First-principles data

## La5ThIn2 in P4/mmm
GGA-PBEsol results
logarithmic mean energy of the phonons that couple: 7.5 meV
London penetration depth without defects: 85 nm
coherence length without defects: 18 nm
spread of the superconducting gap over the Fermi surface: 22 %
product of λ and the phonons' mean square energy: 93 meV²